Computed values

| crystal | symmetry | case | method | remark | result |
|---|---|---|---|---|---|
| Si | - | Cr interstitial next to a substitutional In impurity (Cr(i)–In(Si)), charge 0, spin 5/2, about C3v symmetry, nucleus: Si with 4 Si at 2.35 to 2.42 Å and 1 Cr at 2.74 Å, 2.74 Å from the atom with the most spin, mean of 3 alike | HSE06 hybrid DFT | - | net unpaired spin inside the atomic Voronoi polyhedron 0.055 electrons; local s-channel spin population (PAW-sphere projection) -0.002 electrons; spin-up minus spin-down p occupation in the atom's PAW sphere 0.006 electrons; d-projected spin magnetization within the atom's PAW sphere 0.005 electrons |
| LaCl3(10-10) | - | reaction La* + 3 Cl* + 2 Hacnac(g) → La vacancy + LaCl(acnac)2(g) + 2 HCl(g) (acnac = 4-iminopent-2-en-2-olate) at a top La atom (originally bonded to 8 Cl), 1.96 nm² cell | RPBE//r2SCAN+rVV10 | r2SCAN+rVV10 missed its lab check on which materials etch | overall reaction energy per removed atom 2.44 eV |
| monoclinic HfO2 | - | H interstitial next to a vacancy on the O sublattice (H(i)–V(O)), on the O site with 4 Hf neighbours at a mean 2.20 Å, net spin 0 μB at charge -1 and 1 μB at charge -2 | DD-r2SCAN | such barriers missed their lab check, and real ones can be far lower | classical thermal barrier for electron capture from the 1D configuration-coordinate model, starting charge state -1 0.00 eV; Marcus activation energy for electron capture by the defect in charge state -1 0.01 eV |
| the gas-phase ligand exchange TaBr5 + BCl3 → TaBr4Cl + BBrCl2 | - | - | PW6B95-D3(BJ)//ωB97X-D3(BJ) | not checked against measurements | enthalpy of the singlet transition state for step 1 of 2 relative to the separated reactants at 298 K -0.7 kJ mol⁻¹ |
| the reaction Zr(CH3)2* → Zr(CH3)* + CH3* on Si-terminated ZrSi2(021) (axes c < a < b) | - | - | harmonic transition-state theory on rev-vdW-DF2 | this method missed its lab check on barriers; the barrier may be too low, as DFT didn't follow the whole path | 200 °C forward rate constant, log10(k/s⁻¹) 9.3; 300 °C forward rate constant, log10(k/s⁻¹) 9.9; 400 °C forward rate constant, log10(k/s⁻¹) 10.3; common logarithm of the rate constant of the back reaction in s⁻¹ per site, at 300 °C and unit coverages 3.9 |
| Ir | No. 225 | random substitution of iridium by hafnium, 12.0 per 100 lattice sites, atoms at rest, averaged over directions | LDA + Kubo-Greenwood on PBEsol geometries | spin-orbit coupling, which is left out, would probably raise it | residual resistivity ρ_0 44.3 uOhm cm; residual resistivity per unit defect concentration 3.7 μΩ cm per % of sites |
| a single W adatom on Cu(100) with Au in a quarter of its top layer | - | - | r2SCAN+rVV10 | this method missed its lab check on metal adatoms; a lower site may have been missed; the adatom is metastable, as it's lower once it enters or rearranges the surface; the adatom is partly embedded, or the surface buckles under it; functionals disagree on its spin; the added element's arrangement is assumed | adsorption energy referenced to the isolated gas-phase atom (negative if bound) -3.465 eV |
| elementary step SiH3N(CH3)2* → SiH2N(CH3)2* + H* on the Ni/Si-terminated NiSi(111) surface precovered by 1.9 acac nm⁻² | - | 1.54 nm² cell, acac: acetylacetonate | harmonic transition-state theory on RPBE//rev-vdW-DF2 | the saddle has no imaginary mode on a rigid slab; may be too fast, as any rise to the separated fragments isn't counted | log10 of the unblocked reaction probability per gas-surface encounter at 300 °C (no blocking by the layer) -13.2 |
| anatase TiO2/SnO2 (001) superlattice | - | 5 and 1 cation planes in turn, stress-free | DFT (PBEsol) | not checked against measurements | energy relative to 0.833 anatase TiO2 + 0.167 rutile SnO2 79.4 meV per formula unit |
| Lu–Hg pair (neutral atoms, isolated) | - | lowest electronic state found, relative to the separate atoms | scalar-relativistic PBE0 | not checked against measurements | potential energy of interaction with the atoms 1.6 Å apart 24.86 eV; potential energy of interaction with the atoms 1.8 Å apart 11.66 eV; potential energy of interaction with the atoms 2 Å apart 5.336 eV; potential energy of interaction with the atoms 2.2 Å apart 2.256 eV; potential energy of interaction with the atoms 2.4 Å apart 0.754 eV; potential energy of interaction with the atoms 2.6 Å apart 0.053 eV |
| free-standing (001) slab of monoclinic (P21/c) HfO2 with 6 cation layers | - | 2×1 cell, bare, doped with 2 Al for Hf and 1 O vacancy per 53 Å² cell, dopants in the second cation layer | one-shot HSE06 on r2SCAN+rVV10 orbitals and geometries | not checked against measurements; the k-mesh can miss a band edge | ionization potential (IP) at the face nearest the dopants 8.77 eV; χ (dopant-side surface) 3.38 eV; calculated E_gap (counting any surface states) 5.39 eV |
| GaAl7N8 | No. 8 | Br substitutional on N (Br(N)), an ordered alloy, on the 4b site with 3 Al + 1 Ga neighbours at a mean 1.90 Å | HSE06 hybrid DFT | - | nearest-neighbor Br-Al distance (charge state +2) 2.34 Å; off-center displacement of Br (charge state +2) 0.11 Å; nearest-neighbor Br-Al distance (charge state +1) 2.34 Å; off-center displacement of Br (charge state +1) 0.15 Å; nearest-neighbor Br-Al distance (charge state 0) 2.34 Å; off-center displacement of Br (charge state 0) 0.19 Å |
| gas-phase protolysis MoH2(EtCp)2 + N2H4 → MoH2(NH2NH)(EtCp) + EtCpH | - | EtCpH: 1-ethylcyclopentadiene | transition-state theory with Eckart tunneling on r2SCAN-D4//ωB97X-D3(BJ) | the same calculation in ωB97M-V missed its lab check on rates | log10 k at 100 °C (high-pressure limit, k in cm³ molecule⁻¹ s⁻¹) -33.7; log10 k at 200 °C (high-pressure limit, k in cm³ molecule⁻¹ s⁻¹) -29.8; log10 k at 300 °C (high-pressure limit, k in cm³ molecule⁻¹ s⁻¹) -27.2; log10 k at 400 °C (high-pressure limit, k in cm³ molecule⁻¹ s⁻¹) -25.3 |
| bare (0001)-oriented Ru | - | band of the wag of NH2 bonded to two Ru (one mode per cell) at the reacting site before the step NH2* → NH* + H* (earlier: NH2 is adsorbed alone), 1.0 nm² cell | rev-vdW-DF2 | not checked against measurements | surface-normal component of the infrared intensity per cell 0.0 km/mol |
| one O atom on free-standing graphene with a four-atom hole (one C and its three neighbours) whose 6 rim atoms each carry one H | - | - | r2SCAN+rVV10 | barely checked against measurements | adsorption energy E_ads at the most favourable site (referenced to the free atom, positive means bound) 4.58 eV; deepest-site energy referenced to half the gas-phase O2 energy, negative if favorable -1.78 eV; change in adsorption energy from the pristine sheet to the deepest site, negative if more strongly bound -2.79 eV |
| the reaction Co(Me-amd)2* → Co(Me-amd)* + Me-amd* on Si-terminated CoSi2(111) precovered with 16.1 Si per nm² | - | 1.49 nm² cell, Me-amd: N,N'-dimethylacetamidinate | harmonic transition-state theory on r2SCAN+rVV10//rev-vdW-DF2 | the same calculation in rev-vdW-DF2 missed its lab check on clean surfaces' barriers; the saddle has no imaginary mode on a rigid slab; may be too fast, as any rise to the separated fragments isn't counted; may be bound too weakly, as this method favours another spin | 200 °C forward rate constant, log10(k/s⁻¹) 3.1; 300 °C forward rate constant, log10(k/s⁻¹) 4.8; 400 °C forward rate constant, log10(k/s⁻¹) 6.0; log10 of the reaction probability per incident gas molecule at 300 °C 0.0 |
| reaction Si2Cl6* → 2 SiCl3* on Co/Si-terminated CoSi(100) precovered with 2.6 acac per nm² | - | 1.56 nm² cell, acac: acetylacetonate | RPBE//rev-vdW-DF2 | a lower path, on which other bonds change too, may exist | TS energy vs. gas-phase reactant 4.10 eV |
| Ge | - | substitutional N impurity next to a substitutional C impurity (N(Ge)–C(Ge)), at the measured lattice, charge 0, spin 1/2, about C3v symmetry, nucleus: C with 3 Ge at 1.99 Å, part of the defect and with the most spin | r2SCAN on HSE06 geometries | - | net unpaired spin inside the atomic Voronoi polyhedron 0.627 electrons |
| GaN | - | Cd substitutional on Ga (Cd(Ga)), charge 0, spin 1/2, about Cs symmetry, nucleus: Ga with 4 N at 1.93 to 1.94 Å, 1.94 Å from the atom with the most spin, mean of 2 alike | HSE06 hybrid DFT | the isotropic part lacks core polarization | A_iso(⁶⁹Ga) -94.3 MHz; b(⁶⁹Ga) (axial hf term, A∥ = a + 2b) 1.49 MHz |
| SiH2CH3 adsorbed on Si-terminated TaSi2(10-12) precovered with 7.9 Br per nm² | - | 1.53 nm² cell | rev-vdW-DF2 | the surface itself rearranges; the layer rearranges into a higher form than its reference, and a lower one may exist; the layer has a lower arrangement that the search missed; may include a further rebuilding of the surface | net charge of the adsorbed species by Bader analysis 0.20 e; work-function difference between the surface with and without the adsorbate -0.29 eV; maximum harmonic vibrational wavenumber of the adsorbate 3071 1/cm |
| transition state in the aqueous oxidation of the Ge-H bond of GeH2(GeH3)-H (a cluster model of germanium) by H2O2 with NH3 | - | 3 further explicit waters, etchant at 1 mol/L, its parts already together, one-step oxidation; at this point: Ge-O forms, H-O forms, Ge-H breaks, O-O breaks and H transfer | B3LYP-D4/C-PCM | - | Ge–H distance to the leaving group 1.656 Å; imag. freq. (abs. value) 771 1/cm; Ge-O distance (forming bond) 2.850 Å; angle between the forming bond and the leaving-group bond 13 degrees |
| one Re atom on free-standing monolayer 1T-HfSe2 with two Se vacancies, one in each face and as close as they can be | - | - | HSE06+rVV10 on r2SCAN+rVV10 geometries | not checked against measurements; the empty opening is metastable; leaving the opening costs more | activation energy for penetration of the sheet from the site where it lands 1.33 eV |
| SiO2/Si0.75Ge0.25(110) interface with the Si0.75Ge0.25 strained to Si | - | Si dangling bond (backed by three Si, a centre of the Pb family) near the interface, 0.7 Å into the Si0.75Ge0.25 from interface 2, total charge 0, reaction: Si-H + HF → Si-F + H2 | RPBE + transition-state theory with a kT/h prefactor | one path at one site in one model; an end point may not be fully relaxed; not checked against measurements | lg(k_f/s⁻¹), ZPE-corrected, at 125 °C -0.3; lg(k_f/s⁻¹), ZPE-corrected, at 400 °C 5.3 |
| bare β-Si3N4(0001) | - | Cl atom (bonded to Cl) of intact adsorbed Cl2, coverage 0.67 per nm² | PBEsol ΔSCF on r2SCAN+rVV10 geometries | its lab check passed, but had no case like this; the surface is metastable, as it has a lower form; at best metastable, as a reacted form is lower; less sure, as electrons probably drifted into a level that the hole pulls down | binding energy E_b of the chlorine 2p3/2 level with respect to the vacuum level of the surface without adsorbates (calibrated to one measured line) 204.39 eV |